First-principles data

AuAl5S8 (space group No. 216); r²SCAN+rVV10; volume per atom: 18 A^3/atom
SrPdAs (space group No. 194); DFT (r2SCAN); volume per atom: 24 A^3/atom
HgTaSeS (space group No. 156); r²SCAN+rVV10; volume per atom: 22 A^3/atom
Sr3In2O5Br2 (space group I4/mmm); r²SCAN+rVV10; volume per atom: 18 A^3/atom